First-principles data

According to DFT-r2SCAN, orthorhombic SrGeO2 (space group Pmmn, #59) has a total (electronic + ionic) dielectric constant of 7.0.